DFT results

crystal, method, remark, heat of reaction at 298 K (ΔH) [eV]
reaction MoOF4(g) + 3 CH3CH2OH(g) → Mo(s) + 3 CH3CHO(g) + H2O(g) + 4 HF(g), ωB97M(2) with measured sublimation enthalpies, the same calculation in ωB97M-V missed its lab check, 2.39